According to GW (G₀W₀@PBE), InGaAl₂N₄ (P3m1) (1 + 1 superlattice) has a computed band gap of 2.45 eV.
According to DFT (PBEsol), Ta₂SnSiC₄ (P3m1) (2 + 2 superlattice) has an energy of formation of 0.36 eV per atom.
According to PBEsol+D3(BJ), a two-dimensional crystal of BiSbSe₂Te (two layers, parallel, Se over Te) has an ionization potential of 5.22 eV.
At the optB88-vdW level, a sheet of GaS (two layers, turned 180°, S over a hollow) shows an ionization potential of 5.93 eV.
At the DFT (PBE) level, Ni₃N (nickel nitride) (P6₃22) shows a computed band gap of 0.00 eV.
According to hybrid DFT (HSE06), a two-dimensional crystal of MoS₂ (molybdenum disulphide) has a computed smallest direct gap of 2.287 eV.
At the PET-OMAD-S (machine-learned potential) level, TiMoGe₂ (P6̄m2) shows a volume of 15.7 Å³ per atom.
According to AM05, Sn₂GeSiO₈ (I4̄) has a mean electron mass of 0.20 electron masses.
According to PET-OMat-S (machine-learned potential), Ti₄Al₂BiSb (Pmm2) (2 + 2 superlattice) has a bulk modulus of 91 GPa.
According to LAK, InAl₂As₂Bi (P3m1) has a density of states within about 0.4 eV of the Fermi level of 0.125 states/eV per atom.
At the DFT (PBEsol) level, ordered Hf₀.₅Zr₀.₅Co₂ (F4̄3m) (1 + 1 superlattice) shows a computed band gap of 0.00 eV.
According to DFT (r2SCAN), a two-dimensional crystal of CoTe₂ (cobalt ditelluride) (two layers, parallel, Te over Co) has a density of states within about 0.2 eV of the Fermi level of 0.501 states/eV per atom.
According to DFT (PBE), CoIr (P6̄m2) (1 + 1 superlattice) (remark: not the ground state) has a net moment of 0.88 μB per atom.
At the r2SCAN+D3(BJ) level, ThAg₂ (P6/mmm) shows a density of states within about 0.4 eV of the Fermi level of 0.617 states/eV per atom.
At the DFT (PBE) level, Fe₂CoAu (Pmmm) shows a volume of 13.3 Å³ per atom.
According to PBE+D3(BJ), a sheet of GaSe has an ionization potential of 5.84 eV.